Calculated properties

formula & symmetry & case & theory & real part of the refractive index at 589 nm (provided the direct gap exceeds the photon energy) & birefringence Δn at 589 nm for a photon energy below the direct gap \\
\hline
Ag3NbSe4 & P-43m & gap: HSE06, wavelength: 589, thickness: 500 & r²SCAN+rVV10 with independent particles and HSE06's gap, at 589 nm & 2.77 & 0.000 \\